Computed values

An ordered monolayer of the thiol C11H24OS (R-SH → RS* + H*, R = 11-hydroxyundecyl, H* on a surface anion) on clean (0001) facet of α-phase Al2O3 (3.41 × 10¹⁴ molecules/cm², 2 per cell) was studied in r2SCAN+rVV10 on rev-vdW-DF2 geometries (remark: this kind of calculation missed its lab check; such changes were mostly too negative), where its change in work function after coating, taken as the vacuum-level step with band bending neglected equals 1.18 eV.
Within optB88-vdW on rev-vdW-DF2 geometries, an ordered monolayer of the amine C8H19N (R-NH2 → RNH2*, R = octyl) on bare Cu(100) (4.51 molecules per nm², 2 per cell) (remark: this kind of calculation missed its lab check; such changes were mostly too negative; noisy by about 0.05 eV; not every molecule is bonded to the surface) is found to have a work-function modification Δϕ due to the coating of -1.63 eV.
An ordered monolayer of the thiol C8H18S (R-SH → RS* + ½ H2, R = octyl) on bare W(110) substrate (4.04 × 10¹⁴ molecules/cm², 2 per cell) was studied in r2SCAN+rVV10 on rev-vdW-DF2 geometries (remark: this kind of calculation missed its lab check; such changes were mostly too negative), where its work-function modification Δϕ due to the coating equals -2.17 eV.
Within optB88-vdW on rev-vdW-DF2 geometries, an ordered monolayer of the thiol C11H24OS (R-SH → RS* + H*, R = 11-hydroxyundecyl, H* on a surface anion) on bare monoclinic HfO2(001) substrate (2.53 × 10¹⁴ molecules/cm², 2 per cell) (remark: this kind of calculation missed its lab check; such changes were mostly too negative; includes a rearrangement of the surface) is found to have a change in work function after coating, taken as the vacuum-level step with band bending neglected of -1.11 eV.
Within BEEF-vdW on rev-vdW-DF2 geometries, an ordered monolayer of the thiol C10H5F17S (R-SH → RS* + ½ H2, R = 1H,1H,2H,2H-perfluorodecyl) on bare Ru(0001) substrate (3.17 × 10¹⁴ molecules/cm², 2 per cell) (remark: this kind of calculation missed its lab check; such changes were mostly too negative) is found to have a work-function modification Δϕ due to the coating of -0.20 eV.
Within rev-vdW-DF2, an ordered monolayer of the amine C10H6F17N (R-NH2 → RNH2*, R = 1H,1H,2H,2H-perfluorodecyl) on bare anatase TiO2(101) slab (2.07 × 10¹⁴ molecules/cm², 2 per cell) (remark: this kind of calculation missed its lab check; such changes were mostly too negative) is found to have a change in work function after coating, taken as the vacuum-level step with band bending neglected of -1.22 eV.